crystal, space group, case, theory, result, experiment
ordered ZnS0.875Se0.125, P3m1, "substitutional Cl on the S site (site 2 of 7), 14.3% Cl", LDA, calculated largest gap near EF 0.537 eV; calculated E_gap (HOMO-LUMO) 0.000 eV, -
Na4MgTe2Cl2 (100), I4/mmm, 11.8 Å film, r2SCAN, calculated minimum direct band gap 2.571 eV, -
Ba3Sr3GaBiO2, P-4m2, -, SevenNet-l3i5 (machine-learned potential), Debye temperature (elastic) 170.9 K, -
alpha-quartz SiO2 (0001), -, 9.1 Å film, r2SCAN, E_vac − E_CBM 4.4 eV, "SiO2 (amorphous): electron affinity = 0.9 eV (300 K, approximate)"